Task: estimate the r²SCAN result for Cs₂TeCl₄I₂ [I4/m, #87].
Answer: energy of formation -1.4 eV per atom